First-principles data

| crystal | symmetry | system | method | volume [Å³/atom] |
|---|---|---|---|---|
| Ge1 O6 Sn1 Ti1 | P312, trigonal | - | HSE | 10 |
| C2 Li1 Lu1 O6 | R-3, rhombohedral | uniaxial strain ε = +2.4% along [0001] | GGA-PBEsol | 11 |
| Ge2 Rh2 Sc1 | I4/mmm, tetragonal | - | PET-OMAD-S (machine-learned potential) | 16 |
| Cu2 O3 Pb1 | Cmmm, orthorhombic | - | HSE | 14 |